* orthorhombic VWB₄ [#47], [100] axis strained uniaxially by -1%: MS-PBEl average DOS within approximately ±0.2 eV of the Fermi level 0.413 states/eV per atom
* orthorhombic In₂B₂As₃Sb [#42], under 0.5 GPa pressure: OFR2 average DOS within approximately ±0.2 eV of the Fermi level 0.056 states/eV per atom
* Ti5Si [R32], at 5 GPa: LAK average DOS within approximately ±0.2 eV of the Fermi level 0.697 states/eV per atom
* orthorhombic CrPt₂ [#71], cell parameters taken from NbPt₂: r2SCAN+rVV10 average DOS within approximately ±0.2 eV of the Fermi level 1.241 states/eV per atom, ⟨v_F⟩ 3.542 10⁵ m/s, spin polarization P close to the Fermi level 61.55 %, largest atomic spin magnetic moment 3.283 Bohr magnetons
* La3Li2Ga2 [C2/m], on the lattice of La3Cu2Ga2: DFT-HSE06 average DOS within approximately ±0.2 eV of the Fermi level 0.708 states/eV per atom
* tetragonal Ag₂CuAu₂ [#107], cell parameters taken from Ag₂CuIn₂: r2SCAN+rVV10 average DOS within approximately ±0.2 eV of the Fermi level 0.311 states/eV per atom
* cubic Ru₂Si [#225]: r2SCAN-L average DOS within approximately ±0.2 eV of the Fermi level 1.142 states/eV per atom, ⟨v_F⟩ 4.768 10⁵ m/s
* tetragonal LaSb [#123]: DFT-HSE06 (remark: doubtful) average DOS within approximately ±0.2 eV of the Fermi level 0.264 states/eV per atom, ⟨v_F⟩ 5.722 10⁵ m/s